DFT results

Formula & Case & Theory & Remark & Result \\
\hline
sulfur at the Σ9 (221)[1-10] symmetric tilt grain boundary in fcc copper & one solute atom per 0.77 nm² & DFT-PBEsol & the same calculation in r2SCAN missed its lab check & solute binding energy at the most stable site relative to a substitutional site in bulk Cu, negative if bound -0.69 eV \\
interfacial Cl in the Cu(111)/N-TaN(0001) coincidence interface (N-terminated TaN, WC structure type) & substituting on the most compressed Cu site, one solute atom per 0.66 nm², matched at 4:3 surface cells, rotated by 30°, TaN strained by -0.6% and -0.6% & DFT-r2SCAN & not checked against measurements; an idealized interface, with no sites tried inside the TaN & energy of the segregated solute minus that of the solute on a substitutional site in bulk Cu -0.09 eV \\
Sn segregated to the coincidence interface between Cu(111) and N-terminated wurtzite AlN(000-1) & one solute atom per 0.72 nm², matched at 13:9 surface cells, rotated by 13.9°, AlN strained by -2.2% and -2.2% & DFT-r2SCAN & not checked against measurements; an idealized interface, with no sites tried inside the AlN & solute binding energy at the most stable site relative to a substitutional site in bulk Cu, negative if bound -0.84 eV \\